Simulation summary

theta-TaN (P-6m2) | r2SCAN meta-GGA (remark: not checked against measurements) | ρ₀λ product along a (constant mean free path approximation): 202 ×10⁻¹⁶ Ω m² | ρλ along the c axis at constant λ: 385 ×10⁻¹⁶ Ω m² | direction-averaged ρ₀λ product (constant mean free path approximation): 240 ×10⁻¹⁶ Ω m²
Pt8 Ti1 (I4/mmm, tetragonal) | r2SCAN + spin-orbit coupling (remark: not checked against measurements) | ρ₀λ product along a (constant mean free path approximation): 9.45 ×10⁻¹⁶ Ω m² | ρλ along the c axis at constant λ: 7.99 ×10⁻¹⁶ Ω m² | direction-averaged ρ₀λ product (constant mean free path approximation): 8.91 ×10⁻¹⁶ Ω m²